| Formula | Space group | Case | Theory | Remark | Highest zone-center phonon frequency [cm-1] |
|---|---|---|---|---|---|
| ReO3 | P6322 | +3% biaxial strain in the (0001) plane | DFT-PBE | without LO-TO splitting | 841 |